orthorhombic Hf$_3$N$_4$Ta (Pmm2), [100] axis strained uniaxially by +1.5%
functional: r²SCAN
longest distance from Hf to its first shell of neighbours: 2.288 Å
mean transverse strain: -0.307 %

orthorhombic Ag$_4$HfMg (Cmmm), under 1.5 GPa
functional: r²SCAN
longest distance from Hf to its first shell of neighbours: 2.962 Å
change in volume: -1.350 %

monoclinic HfNZr$_2$ (C2), [100] axis strained uniaxially by +1%
functional: r²SCAN
longest distance from Hf to its first shell of neighbours: 2.247 Å
mean transverse strain: -0.294 %

cotunnite hafnium oxide (Pnma), [010] axis strained uniaxially by -1%
functional: r²SCAN
longest distance from Hf to its first shell of neighbours: 2.540 Å
mean transverse strain: 0.245 %

orthorhombic Co$_2$HfZnZr (Imm2), [010] axis strained uniaxially by +0.75%
functional: r²SCAN
longest distance from Hf to its first shell of neighbours: 3.355 Å
mean transverse strain: -0.221 %

orthorhombic hafnium digermanide (HfGe$_2$) (Cmcm), -0.75% equibiaxial strain in (001)
functional: r²SCAN
longest distance from Hf to its first shell of neighbours: 3.100 Å
strain normal to the (001) plane: 0.484 %

HfTiSe2Te2 (P2/m), +1% uniaxial strain along [010]
functional: rVV10
longest distance from Hf to its first shell of neighbours: 2.887 Å
mean transverse strain: -0.368 %

Sr2Hf3O8 (C2/m), at 4.5 GPa
functional: r²SCAN
longest distance from Hf to its first shell of neighbours: 2.199 Å
change in volume: -3.550 %